First-principles data

* Zr2GeSiO8 in C2/m: r2SCAN meta-GGA hole eff. mass (directional harmonic avg.) 1.753 m_0